DFT results

hybrid DFT (HSE06) predicts that half-Heusler ThPtSn has a calculated least direct gap of 1.24 eV and a calculated band gap with spin-orbit coupling of 0.97 eV.
DFT (r2SCAN) predicts that ThTcGaH2 (Cmcm) has a density of 9.52 g/cm³, an energy above competing phases of 61 meV/atom, a cohesive energy of 4.41 eV/atom and a states at Fermi level of 0.40 per eV per atom.
r²SCAN+rVV10 predicts that AlGe2Se6(001) surface (C222) has a surface energy of 0.14 J/m².
DFT (r2SCAN) predicts that Gd2Mo3O12 (Ia-3d) (remark: the magnetic order is undecided) has a magnetic moment of 0.00 μB per atom.
DFT (LDA) gives the (113) surface of Sr2Pt5B2 (P4/mmm) a surface energy of 1.20 J/m².
DFT (r2SCAN) gives MgSc4Al6O16 (P2/c) a shear modulus of 80 GPa and a Young's modulus of 205 GPa.
DFT (r2SCAN) gives Ti4Pt2C3 (P4/mmm) a formation energy of -0.92 eV per atom.
RPBE predicts that the (312) surface of Ti4VAl10Ge5 (I4/m) (slab: large) has an adsorption energy of Cl by RPBE of -1.18 eV, an adsorption energy of OH by RPBE of -0.93 eV and an adsorption energy of Cl less that of OH by RPBE of -0.25 eV.
DFT (r2SCAN) gives TiWC2 (R3m) a volume of 10.3 Å³ per atom.
a learned potential, on a structure that the potential relaxed and DFT didn't predicts that MnFe5Si4 (R-3m) has a volume by a learned potential, on a structure that it relaxed and DFT didn't of 10.54 Å³ per atom, a formation energy by a learned potential, on a structure that it relaxed and DFT didn't of -0.341 eV per atom and an energy above rivals by a learned potential, on a structure that it relaxed and DFT didn't of 11 meV per atom.
DFT (r2SCAN) predicts that B20 FeGe(201) surface (P2_13) has a work function of 4.47 eV.
r²SCAN+rVV10 predicts that La4ThAu2Bi (I4/mcm) has a bulk modulus of 59 GPa.